When a neutral Pd vacancy in TiAl3-type Pd3Tl [I4/mmm] is calculated with r²SCAN with the RPA's correction, the V_Pd formation energy (RPA-corrected) is 1.07 eV.
When a neutral vacancy on the palladium sublattice in cubic PdZn<sub>3</sub> [Pm-3m, no. 221] is calculated with r²SCAN with the RPA's correction, the V_Pd formation energy (RPA-corrected) is 1.84 eV.
When a neutral vacancy on the palladium sublattice in CuPt-type PdAg is calculated with r²SCAN with the RPA's correction, the V_Pd formation energy (RPA-corrected) is 1.69 eV.
We ran r²SCAN with the RPA's correction on a neutral Pd vacancy in Pd2AuHg [Fm-3m] and found that its V_Pd formation energy (RPA-corrected) is 1.05 eV.
When a neutral vacancy on the palladium sublattice in tetragonal HfPd<sub>2</sub> [I4/mmm, no. 139] is calculated with r²SCAN with the RPA's correction, the V_Pd formation energy (RPA-corrected) is 2.28 eV.
When a neutral vacancy on the palladium sublattice in Heusler ScPd<sub>2</sub>Al [Fm-3m, no. 225] is calculated with r²SCAN with the RPA's correction, the V_Pd formation energy (RPA-corrected) is 1.69 eV.
We ran r²SCAN with the RPA's correction on a neutral Pd vacancy in B2 PdAl [Pm-3m] and found that its V_Pd formation energy (RPA-corrected) is 1.66 eV.
We ran r²SCAN+rVV10 with the RPA's correction on a neutral vacancy on the palladium sublattice in orthorhombic palladium disulfide [Pbca, no. 61] and found that its V_Pd formation energy (RPA-corrected) is 1.40 eV.
When a neutral vacancy on the palladium sublattice in tetragonal MgPd<sub>3</sub> [I4/mmm, no. 139] is calculated with r²SCAN with the RPA's correction, the V_Pd formation energy (RPA-corrected) is 1.42 eV.
We ran r²SCAN with the RPA's correction on a neutral vacancy on the palladium sublattice in B2 LiPd and found that its V_Pd formation energy (RPA-corrected) is 1.09 eV.